Q: What does DFT (r2SCAN) give for monoclinic Ba$_{2}$Cu(BO$_{3}$)$_{2}$ (C2/m)?
A: The stiffness matrix element C$_{46}$ is -5.8 GPa.

Q: What does r2SCAN+U give for Li2CaMoF8 (I-4)?
A: The net spin moment is 0.17 μ_B/atom.